With HSE06, we obtain for substitutional Co (Co$_\text{Si}$) in diamond cubic silicon (charge -1, spin 1, about Cs symmetry, nucleus: Si with 1 Co at 2.31 Å and 3 Si at 2.34 to 2.35 Å, 2.31 Å from the atom with the most spin) (remark: the isotropic part lacks core polarization) a weakest principal silicon-29 hyperfine coupling of -8.80 MHz, an intermediate-magnitude principal value of the ²⁹Si hyperfine tensor of -9.53 MHz and a largest-magnitude principal component of A(²⁹Si) of -16.1 MHz.